Computed values

Task: estimate the HSE06 hybrid DFT result for Si on Al's site next to interstitial O in α-Al2O3 (R-3c) (charge 0, spin 1/2, about C1 symmetry, nucleus: O with 3 Al at 1.83 to 1.94 Å and 1 O at 1.89 Å, 1.89 Å from the atom with the most spin) (remark: this charge is never the stable one).
Answer: a_iso(¹⁷O) -64.3 MHz, axial component of the ¹⁷O hyperfine tensor, (A∥ − A_iso)/2 -80.7 MHz, CQ(¹⁷O) -4.87 MHz, nuclear quadrupole coupling asymmetry η 0.71, Voronoi spin population of the atom 0.453 electrons and atomic s spin population ρs (PAW sphere) 0.011 electrons